Calculated properties

Q: What does WC give for CoAg4Al3 in Pmm2?
A: The average DOS within approximately ±0.4 eV of the Fermi level is 0.459 states/eV per atom.

Task: estimate the DFT (r2SCAN) result for RhPtPd2Ga2 in Pmc2_1.
Answer: ΔE_f -0.60 eV per atom

Task: estimate the r2SCAN+D3(BJ) result for SnPt2SSe5 in Cm.
Answer: volume 22.7 Å3/atom

Q: What does DFT (LDA) give for the (11-20) Cd3Zn2SeTe4 surface in R3m (6.6 Å thick) (remark: doubtful: it includes the strain energy of another functional's geometry)?
A: The surface energy per unit area is 0.37 J/m².

Task: estimate the r2SCAN+rVV10 result for a neutral P vacancy in Zr5Pb3P in P63/mcm (36-atom cell, from the pure elements).
Answer: defect formation energy 2.56 eV

Task: estimate the HISS result for Sb substituting for Ta (next to 3 S and 3 Se) in Ta2Mo2S5Se3 in P3m1 (1 in 6).
Answer: average DOS within approximately ±0.4 eV of the Fermi level 0.257 states/eV per atom

Q: What does mBEEF give for a slab cut parallel to the (001) plane of ZrIr4Sn6 (≈10-Å-thick layer with the outermost Sn substituted by Pb, indices in the ordered crystal's lattice basis)?
A: The average DOS within approximately ±0.2 eV of the Fermi level is 0.484 states/eV per atom.

Q: What does hybrid DFT (HSE06) give for neutral antisite phosphorus on the arsenic sublattice in Sr3Ca3As4P2 in P-62m (36 atoms/cell)?
A: The calculated largest gap near E_F is 0.789 eV and the calculated E_LUMO − E_HOMO is 0.789 eV.

Task: estimate the GAM result for URe3O12 in Im-3m (remark: doubtful: the cell and its end members may not have kept one structure).
Answer: mixing energy relative to UO3 and ReO3 in the Pm-3m structure 123.5 meV atom⁻¹

Task: estimate the hybrid DFT (HSE06) result for LaIr2GeP in P4/nmm.
Answer: average DOS within approximately ±0.2 eV of the Fermi level 0.320 states/eV per atom

Q: What does hybrid DFT (HSE06) give for neutral antisite indium on the selenium sublattice (next to 2 Cr and 2 In) in CrIn2Se4 in Imma (28-atom cell, μ_i = μ_i(pure element)) (remark: doubtful: it includes the strain energy of another functional's geometry)?
A: The defect formation energy is 1.97 eV.

Q: What does DFT (PBEsol) give for Li substituting for In in thortveitite-type In2Ge2O7 in C2/m (1 in 6)?
A: The lattice parameter along the a axis is 6.549 angstrom, the b-axis lattice constant is 8.961 angstrom, the cell length c is 4.973 angstrom, the average distance from the impurity site to the 6 nearest atoms is 2.192 angstrom and the volume change per atom is -0.347 %.

Q: What does hybrid DFT (HSE06) give for a slab cut parallel to the (001) plane of SrIr4Ga2Ge4 (thickness: approx. 9 Å, indexing: ordered cell)?
A: The calculated energy band gap is 0.00 eV.

Q: What does DFT (r2SCAN) give for Mo substituting for Cd in zinc-blende CdTe in F-43m (1 in 16) (remark: doubtful: a missing or small moment may come from starting with too little spin, or none)?
A: The lattice parameter along the a axis is 6.540 angstrom, the average distance from the impurity site to the 4 nearest atoms is 2.662 angstrom and the volume change per atom is -1.049 %.

Q: What does DFT (PBEsol) give for tin on the silicon site in Ta2Si in I4/mcm (1 out of 8)?
A: The average DOS within approximately ±0.4 eV of the Fermi level is 0.608 states/eV per atom.

Q: What does DFT (PBEsol) give for gold on the scandium site (8-fold site) in Sc5Ge3 in P6_3/mcm (1 out of 20)?
A: The average DOS within approximately ±0.4 eV of the Fermi level is 0.675 states/eV per atom.

Task: estimate the hybrid DFT (HSE06) result for a neutral bismuth self-interstitial in CuHf2Bi3 in P-4m2 (24-atom cell, μ_i = μ_i(pure element)) (remark: doubtful: it includes the strain energy of another functional's geometry).
Answer: defect formation energy 0.77 eV

Task: estimate the PET-OMat-S (machine-learned potential) result for AuZn4Ga in P4/mmm.
Answer: ΔE_f -0.09 eV per atom

Task: estimate the vdW-DF-C09 result for the (001) BaCuSn2 surface in Cmcm (6.9 Å thick).
Answer: vacuum work function 3.57 eV

Q: What does DFT (PBEsol) give for MgPt4PdSb in P4/mmm?
A: The average DOS within approximately ±0.4 eV of the Fermi level is 0.431 states/eV per atom.

Task: estimate the AM05 result for zinc on the silver site (site 1 of 2) in Ag3Sn in I4/mmm (1 out of 24).
Answer: average DOS within approximately ±0.4 eV of the Fermi level 0.315 states/eV per atom

Q: What does DFT (LDA) give for Cs2KMoBr6 in Fm-3m?
A: The directional harmonic mean hole mass ⟨1/m_h*⟩⁻¹ is 2.598 mₑ and the largest single-site spin moment (m_max) is 2.345 μB.

Task: estimate the PBEsol+D3(BJ) result for the (100) Mg5Sb surface in Cmmm (6.6 Å thick).
Answer: calculated energy band gap 0.00 eV

Task: estimate the DFT (r2SCAN) result for TiTaRu6 in P4/mmm.
Answer: average DOS within approximately ±0.4 eV of the Fermi level 1.097 states/eV per atom

Task: estimate the HISS result for the (101) surface of Fe5Ir in P4/mmm (10.7 Å film).
Answer: average DOS within approximately ±0.2 eV of the Fermi level 0.259 states/eV per atom, spin polarization P close to the Fermi level -20.39 % and largest single-site spin moment (m_max) 3.399 μB

Task: estimate the DFT (PBEsol) result for cadmium on the gallium site (site 2 of 2) in hexagonal Ga2S3 (1 out of 12).
Answer: substitution energy 1.22 eV

Q: What does hybrid DFT (HSE06) give for NbMoCo5Al in Amm2?
A: The average DOS within approximately ±0.4 eV of the Fermi level is 0.493 states/eV per atom.

Q: What does r2SCAN+rVV10 give for the (11-20) CaZnGe surface in P6_3/mmc (6.4 Å thick) (remark: doubtful)?
A: The average DOS within approximately ±0.2 eV of the Fermi level is 0.495 states/eV per atom.

Task: estimate the DFT (PBEsol) result for the (10-10) SmAgPb surface in P6_3mc (8.5 Å thick).
Answer: surface energy per unit area 1.09 J/m²

Task: estimate the rVV10 result for vanadium on the hafnium site (site 1 of 2) in Hf2Ti2S5Se3 in P3m1 (1 out of 8) (remark: doubtful: the moment doesn't fit the electron count, so bands are partly filled on this k-mesh).
Answer: average DOS within approximately ±0.4 eV of the Fermi level 0.330 states/eV per atom, spin polarization P close to the Fermi level 19.68 %, total magnetic moment per cell 1.106 μB and largest single-site spin moment (m_max) 1.183 μB

Q: What does DFT (PBEsol) give for Hf2Nb2C3 in C2/m?
A: The softest optical mode frequency at q = 0 (negative if unstable) is 140.7 cm-1.

Q: What does DFT (LDA) give for Cl substituting for C in Zr3AlC2 MAX phase in P63/mmc (1 in 12)?
A: The average DOS within approximately ±0.4 eV of the Fermi level is 0.355 states/eV per atom.